α-cristobalite SiO2(101) with 4.9 single silanols per nm², reaction O-SiH2(SiH3)* + H2O → O-SiH2(OH)* + SiH4 (co-reactant's ligand exchange; following O-H* + Si3H8 → O-SiH2(SiH3)* + SiH4; the grafted Si is bonded to one O of the surface), 1.63 nm² cell
functional: transition-state theory on HSE06-D3(BJ)//r2SCAN+rVV10 with a CCSD(T) cluster correction
remark: r2SCAN+rVV10 missed its lab check on barriers
log10 of the rate constant of crossing the barrier in s⁻¹ (from the adsorbed state, 300 °C): -3.1
log10 of the rate constant of crossing the barrier in s⁻¹ (from the adsorbed state, 400 °C): -1.0

amorphous InZnO_x (In/Zn = 1/1), O atom (bonded to 1 In and 3 Zn; 3.43 Å from the defect) (the higher in coupling of 2 such) at an O vacancy holding one H (charge -1; as H on metal; the missing O was bonded to 1 In and 2 Zn; nearest metals Zn at 1.7 Å, In at 1.9 Å, Zn at 2.0 Å, Zn at 3.1 Å and Zn at 3.4 Å)
functional: HSE06 on r2SCAN geometries
remark: such values missed their lab check; a learned potential made the glass; it may ionize in a larger cell; metals trap two of the electrons, and in HSE06 such forms are almost never as stable as charge +1
quadrupole coupling C_Q of ¹⁷O: 2.02 MHz

Ru(EtCp)(dmpd) adsorbed on Ru(10-15) precovered with 1.2 (EtCp) per nm², 1.69 nm² cell, dmpd: 2,4-dimethylpentadienyl
functional: rev-vdW-DF2
net Bader charge on the adsorbate: -0.40 e
work function change on adsorption: -0.48 eV
highest harmonic wavenumber of the adsorbate: 3143 cm-1

silicon-rich hydrogenated amorphous silicon nitride (SiN:H) with 13% H (modelled as Si52N56H16), reaction Si-N + HBr → Si-Br + H-N of one molecule with one Si-N bond, at one 1.78 Å bond picked for a low transition state, with the attacked Si bonded to 3 N and 1 Si, and the leaving N to 3 Si at angles of 103° and 113° to the bond
functional: r2SCAN on r2SCAN+rVV10 geometries
remark: barely checked against measurements; the glass is a bond-switching model; probably about 0.2 eV too low, to judge by coupled cluster on molecules; the attacked bond doesn't fully break
transition-state energy (relative to the free gas and the empty glass): 0.10 eV